Simulation summary

Compound & Symmetry & System & Functional & Remark & Total spin-up minus spin-down population of the La atoms [electrons] & Total spin-up minus spin-down population of the O atoms [electrons] & Total spin-up minus spin-down population of the Y atoms [electrons] \\
\hline
hexagonal La2O3 & P-3m1 & Y on La's site next to Y on La's site, charge -1, spin 1/2, about C1 symmetry & PBEsol on HSE06 geometries & the defect's images may have set the spin's place & 0.51 & 0.44 & 0.04 \\